Crystal	System	Theory	Remark	Result
an O vacancy with added 2 H near the interface of amorphous La2O3 on amorphous SiO2	1.8 Å into the amorphous La2O3 from interface 1	r²SCAN	one site in one model; the defect moves or rebonds away from this site; a lower structure may be missing; includes a wider rearrangement of the stack; not checked against measurements	Eb relative to 2 free H atoms (positive if bound), at fixed charge q = +2 5.07 eV
V_N carrying 2 extra H atoms near the Si3N4/Si(001) heterointerface	z = 0.3 Å into amorphous Si3N4, with z = 0 at interface 1	r²SCAN	one site in one model; the defect moves or rebonds away from this site; not checked against measurements	Eb relative to 2 free H atoms (positive if bound), at fixed charge q = -1 7.00 eV; Eb relative to 2 isolated H atoms (Eb > 0 if bound), EF at midgap of Si 7.62 eV; energy released on binding 2 free H atoms, EF = E_CBM of Si 7.00 eV